Calculated properties

r2SCAN gives ordered Si0.5Sn0.5(100) surface in Pnnm, orthorhombic (12.0-Å-thick slab passivated with hydrogen) an ionization potential of 4.94 eV. SevenNet-0 (machine-learned potential) gives Co11NiZn4C2 in I4mm a shear modulus (Hill average) of 60.31 GPa, a Young's modulus (Hill average) of 163.5 GPa, a highest zone-centre vibration of the computed cell of 581.8 cm⁻¹, an energy of mixing from Ni6Zn2C and Co6Zn2C in the P4/mmm structure of 1.329 meV/atom, a Poisson's ratio (Hill average) of 0.356 and a longitudinal speed of sound in a polycrystal of 5.689 km/s. r2SCAN gives LaYAgAl(110) surface in P4mm, tetragonal (10.1 Å thick film) a density of states within about 0.2 eV of the Fermi level of 0.827 states/eV per atom. rVV10 predicts that a bismuth substitutional on titanium (Bi_Ti) in Ti3Sn in Pm-3m, cubic (1 in every 24 substituted) has a density of states within about 0.4 eV of the Fermi level of 1.389 states/eV per atom. evGW0@r2SCAN predicts that a neutral sulfur-on-selenium antisite (S_Se) (site 3 of 3) in ZrPtSSe3 in Pm, monoclinic (supercell of 24 atoms) has a calculated widest gap near the Fermi level of 1.054 eV and a calculated gap between filled and empty levels of 1.054 eV. PBEsol predicts that Y3Rh2Sn(110) surface in P4/mmm, tetragonal (9.5 Å thick film) has a calculated band gap of 0.00 eV. r2SCAN gives ordered Sc3Hf0.5Zr0.5 in Pmm2, orthorhombic a density of 4.651 g/cm³, a mean distance to the nearest neighbour of 3.178 Å, a lattice constant a of 5.118 Å, a lattice constant b of 6.587 Å, a lattice constant c of 5.713 Å and a mean distance from Zr to its 12 nearest neighbours of 3.243 Å. r2SCAN+SOC predicts that LaNiCuSi2(100) surface in I-4m2, tetragonal (6.1 Å thick film) has a surface energy of 1.56 J/m².